Simulation summary

Calculations on a Zn atom (neighbours O at 1.85, 1.90 and 1.93 Å; nearest metal Ga at 3.01 Å; 2.41 Å from the defect) at an O vacancy with one H 2.4 Å away (charge 0; as H on metal; the missing O was bonded to 2 In and 1 Zn; the metals nearest to the vacant site are In at 1.9 Å, In at 2.3 Å, Zn at 2.4 Å, In at 3.2 Å and Zn at 3.3 Å) in low-density amorphous InGaZnO₄ (5.53 g/cm³) with HSE06 on r2SCAN geometries (remark: a learned potential made the glass; this form is never the stable one in HSE06) yield a net s spin on the atom (in its PAW sphere) of 0.001 electrons, a net p spin on the atom (in its PAW sphere) of 0.004 electrons and a net d spin on the atom (in its PAW sphere) of 0.003 electrons.